[Boltzmann equation in PET-MAD, on a structure that the potential relaxed and DFT didn't] tetragonal Sn2GeO6 in No. 136, temperature: 300: orientationally averaged κ_ph at T = 300 K from the BTE with MLIP force constants = 28.14 W m-1 K-1, κ_ph at 300 K along the most thermally conductive direction, from the BTE using a machine learning potential (MLP) = 29.84 W m-1 K-1, MLIP-BTE phonon thermal conductivity at 300 K, minimised over all directions = 27.30 W m-1 K-1, ratio of κ_L along the most conductive direction to that along the least conductive at 300 K (Boltzmann transport, ML interatomic potential) = 1.09, MLIP-BTE average κ_lat at 300 K with no isotope scattering = 29.56 W m-1 K-1, mode-averaged relative phonon linewidth ⟨Γ/ω⟩ (MLFF + BTE, 300 K) = 0.92 %
[Boltzmann equation in PET-MAD, on a structure that the potential relaxed and DFT didn't] MgAl2SiN4 in Pc, temperature: 300: orientationally averaged κ_ph at T = 300 K from the BTE with MLIP force constants = 93.99 W m-1 K-1, κ_ph at 300 K along the most thermally conductive direction, from the BTE using a machine learning potential (MLP) = 96.30 W m-1 K-1, MLIP-BTE phonon thermal conductivity at 300 K, minimised over all directions = 90.75 W m-1 K-1, ratio of κ_L along the most conductive direction to that along the least conductive at 300 K (Boltzmann transport, ML interatomic potential) = 1.06, MLIP-BTE average κ_lat at 300 K with no isotope scattering = 97.66 W m-1 K-1, mode-averaged relative phonon linewidth ⟨Γ/ω⟩ (MLFF + BTE, 300 K) = 0.31 %
[Boltzmann equation in PET-MAD, on a structure that the potential relaxed and DFT didn't] trigonal La2O3 in No. 164, temperature: 300: orientationally averaged κ_ph at T = 300 K from the BTE with MLIP force constants = 3.02 W m-1 K-1, κ_ph at 300 K along the most thermally conductive direction, from the BTE using a machine learning potential (MLP) = 3.23 W m-1 K-1, MLIP-BTE phonon thermal conductivity at 300 K, minimised over all directions = 2.61 W m-1 K-1, ratio of κ_L along the most conductive direction to that along the least conductive at 300 K (Boltzmann transport, ML interatomic potential) = 1.24, MLIP-BTE average κ_lat at 300 K with no isotope scattering = 3.02 W m-1 K-1, mode-averaged relative phonon linewidth ⟨Γ/ω⟩ (MLFF + BTE, 300 K) = 4.77 %
[Boltzmann equation in PET-MAD, on a structure that the potential relaxed and DFT didn't] orthorhombic MgAl2Te4 in No. 25, temperature: 300: orientationally averaged κ_ph at T = 300 K from the BTE with MLIP force constants = 7.11 W m-1 K-1, κ_ph at 300 K along the most thermally conductive direction, from the BTE using a machine learning potential (MLP) = 10.54 W m-1 K-1, MLIP-BTE phonon thermal conductivity at 300 K, minimised over all directions = 3.35 W m-1 K-1, ratio of κ_L along the most conductive direction to that along the least conductive at 300 K (Boltzmann transport, ML interatomic potential) = 3.15, MLIP-BTE average κ_lat at 300 K with no isotope scattering = 7.48 W m-1 K-1, mode-averaged relative phonon linewidth ⟨Γ/ω⟩ (MLFF + BTE, 300 K) = 0.80 %